Within BEEF-vdW, Bi replacing Hf in tetragonal SrHfO$_{3}$ (1-in-8 replacement) (remark: doubtful) is found to have a total spin moment m$_{s}$ of the cell of 0.111 Bohr magnetons and a largest on-site spin moment of 0.024 Bohr magnetons.
Within optB86b-vdW, NiCuAl2 [Cm] is found to have an average DOS within approximately ±0.4 eV of the Fermi level of 0.528 states/eV per atom.
A two-dimensional crystal of Sc$_{2}$Se$_{3}$ [R-3m] (1-layer-thick film) was studied in sX-LDA, where its theoretical smallest direct gap equals 2.825 eV. In the lab, bulk Sc2Se3 (Fddd) shows a band gap of 2.13 eV.
A neutral Al vacancy (13-fold site) in Ir3Al4 [R-3m] (28-atom cell, Al-rich) was studied in hybrid DFT (HSE06) (remark: doubtful: it includes the strain energy of another functional's geometry), where its formation enthalpy equals 3.99 eV.
Within N12, a neutral Co vacancy (next to 6 Co and 6 Ni) in Co$_{5}$Ni$_{4}$ [I4/mmm] (27-site supercell) is found to have an average DOS within approximately ±0.4 eV of the Fermi level of 1.213 states/eV per atom, a spin polarization ratio near the Fermi energy of -62.46 %, a total spin moment m$_{s}$ of the cell of 29.18 Bohr magnetons and a largest on-site spin moment of 1.672 Bohr magnetons.
Within DFT (r2SCAN), a (11-20) slab of YZr$_{3}$C$_{2}$S$_{2}$ [P3m1] (film thickness 8.6 Å) is found to have a specific surface energy of 2.07 J/m2.
Within SevenNet-l3i5 (machine-learned potential), N replacing O (site 3 of 3) in Gd$_{2}$Ge$_{2}$O$_{7}$ [C2/m] (1-in-21 replacement) is found to have a substitutional energy of 5.06 eV.
Within v2-sregTM, the (110) surface of Hf5CoZn4 [P4/mmm] (9.1 Å film) is found to have a work function φ of 4.35 eV.
Within r2SCAN+SOC, La$_{4}$Au$_{2}$Ag$_{3}$ [P-3m1] is found to have an average DOS within approximately ±0.2 eV of the Fermi level of 0.736 states/eV per atom.
Within hybrid DFT (HSE06), V$_{6}$Cr$_{5}$In [Immm] is found to have an average DOS within approximately ±0.4 eV of the Fermi level of 0.553 states/eV per atom.
Within r2SCAN+D3(BJ)-ATM, Ga$_{2}$AlAsSe$_{3}$ [Cm] is found to have an enthalpy of formation of -0.71 eV/atom.
The (001) surface of Ba2Mg2ScBi4 [C2/m] (21.6 Å film) was studied in DFT (LDA) (remark: doubtful: it includes the strain energy of another functional's geometry), where its specific surface energy equals 0.55 J/m2.